Computed values

transition-state theory on RPBE predicts that a single Zr adatom at an A step (with a square microfacet) of Co(0001) (remark: the same calculation in r2SCAN+rVV10 missed its lab check on barriers; only a scale, as the barrier is under 3 kT) has a rate constant k(400 °C) per path for hops along the step's lower edge of 8.3e+10 s⁻¹.
transition-state theory on RPBE with PBEsol's prefactor predicts that a single Zr adatom at an A step (with a square microfacet) of Pt(111) (remark: the same calculation in r2SCAN+rVV10 missed its lab check on barriers; the adatom is metastable, as it's lower once it enters or rearranges the surface) has a rate constant k(25 °C) per path for hops along the step's lower edge of 6.3 s⁻¹, a rate constant k(100 °C) per path for hops along the step's lower edge of 1500 s⁻¹, a rate constant k(250 °C) per path for hops along the step's lower edge of 760000 s⁻¹ and a rate constant k(400 °C) per path for hops along the step's lower edge of 2.4e+07 s⁻¹.
transition-state theory on PBEsol with r2SCAN+rVV10's prefactor predicts that a single Sn adatom at an A step (with a square microfacet) of Re(0001) (remark: the same calculation in r2SCAN+rVV10 missed its lab check on barriers) has a rate constant k(25 °C) per path for hops along the step's lower edge of 410 s⁻¹, a rate constant k(100 °C) per path for hops along the step's lower edge of 39000 s⁻¹, a rate constant k(250 °C) per path for hops along the step's lower edge of 6.8e+06 s⁻¹ and a rate constant k(400 °C) per path for hops along the step's lower edge of 1.2e+08 s⁻¹.
transition-state theory on r2SCAN+rVV10 gives Zr/Al(111) (single adatom, B step, triangular microfacet) (remark: this method missed its lab check on barriers; the adatom is metastable, as it's lower once it enters or rearranges the surface; the prefactor is assumed, and may be tenfold off) a rate constant k(25 °C) per path for hops along the step's lower edge of 1.1e+09 s⁻¹, a rate constant k(100 °C) per path for hops along the step's lower edge of 5.1e+09 s⁻¹, a rate constant k(250 °C) per path for hops along the step's lower edge of 2.8e+10 s⁻¹ and a rate constant k(400 °C) per path for hops along the step's lower edge of 7.3e+10 s⁻¹.
transition-state theory on PBEsol with r2SCAN+rVV10's prefactor gives a single Hf adatom at an A step (with a square microfacet) of Cu(111) (remark: the same calculation in r2SCAN+rVV10 missed its lab check on barriers; the adatom is metastable, as it's lower once it enters or rearranges the surface) a rate constant k(25 °C) per path for hops along the step's lower edge of 7.3e+07 s⁻¹, a rate constant k(100 °C) per path for hops along the step's lower edge of 5.6e+08 s⁻¹, a rate constant k(250 °C) per path for hops along the step's lower edge of 5.7e+09 s⁻¹ and a rate constant k(400 °C) per path for hops along the step's lower edge of 2.1e+10 s⁻¹.
transition-state theory on RPBE with PBEsol's prefactor gives a lone Mg adatom at a step of Nb(110) whose edge runs along a close-packed row (remark: the same calculation in r2SCAN+rVV10 missed its lab check on barriers; the slab's magnetism may be an artefact) a rate constant k(25 °C) per path for hops along the step's lower edge of 1.4e+10 s⁻¹ and a rate constant k(100 °C) per path for hops along the step's lower edge of 3.9e+10 s⁻¹.
transition-state theory on RPBE with r2SCAN+rVV10's prefactor gives a lone Cr adatom at a step of Au(100) whose edge runs along a close-packed row (remark: the same calculation in r2SCAN+rVV10 missed its lab check on barriers) a rate constant k(25 °C) per path for hops along the step's lower edge of 930000 s⁻¹, a rate constant k(100 °C) per path for hops along the step's lower edge of 2e+07 s⁻¹, a rate constant k(250 °C) per path for hops along the step's lower edge of 6.8e+08 s⁻¹ and a rate constant k(400 °C) per path for hops along the step's lower edge of 4.8e+09 s⁻¹.
transition-state theory on RPBE with PBEsol's prefactor predicts that a single Sn adatom at a B step (with a triangular microfacet) of Ti(0001) (remark: the same calculation in r2SCAN+rVV10 missed its lab check on barriers; the adatom is metastable, as it's lower once it enters or rearranges the surface; only a scale, as the barrier is under 3 kT) has a rate constant k(250 °C) per path for hops along the step's lower edge of 1.5e+11 s⁻¹ and a rate constant k(400 °C) per path for hops along the step's lower edge of 2.6e+11 s⁻¹.
transition-state theory on PBEsol with r2SCAN+rVV10's prefactor predicts that Pd/Ir(111) (single adatom, B step, triangular microfacet) (remark: the same calculation in r2SCAN+rVV10 missed its lab check on barriers) has a rate constant k(25 °C) per path for hops along the step's lower edge of 2.7 s⁻¹, a rate constant k(100 °C) per path for hops along the step's lower edge of 630 s⁻¹, a rate constant k(250 °C) per path for hops along the step's lower edge of 320000 s⁻¹ and a rate constant k(400 °C) per path for hops along the step's lower edge of 1e+07 s⁻¹.
transition-state theory on r2SCAN+rVV10 predicts that a single Mo adatom at an A step (with a square microfacet) of Os(0001) (remark: this method missed its lab check on barriers) has a rate constant k(25 °C) per path for hops along the step's lower edge of 1.1e-12 s⁻¹, a rate constant k(100 °C) per path for hops along the step's lower edge of 1e-07 s⁻¹, a rate constant k(250 °C) per path for hops along the step's lower edge of 0.047 s⁻¹ and a rate constant k(400 °C) per path for hops along the step's lower edge of 65 s⁻¹.
transition-state theory on RPBE gives a single Zr adatom at an A step (with a square microfacet) of Ni(111) (remark: the same calculation in r2SCAN+rVV10 missed its lab check on barriers) a rate constant k(25 °C) per path for hops along the step's lower edge of 7.7e+08 s⁻¹, a rate constant k(100 °C) per path for hops along the step's lower edge of 3.9e+09 s⁻¹, a rate constant k(250 °C) per path for hops along the step's lower edge of 2.4e+10 s⁻¹ and a rate constant k(400 °C) per path for hops along the step's lower edge of 6.7e+10 s⁻¹.
transition-state theory on PBEsol gives a single Ti adatom at an A step (with a square microfacet) of Hf(0001) (remark: the same calculation in r2SCAN+rVV10 missed its lab check on barriers) a rate constant k(25 °C) per path for hops along the step's lower edge of 4100 s⁻¹, a rate constant k(100 °C) per path for hops along the step's lower edge of 270000 s⁻¹, a rate constant k(250 °C) per path for hops along the step's lower edge of 3.3e+07 s⁻¹ and a rate constant k(400 °C) per path for hops along the step's lower edge of 4.7e+08 s⁻¹.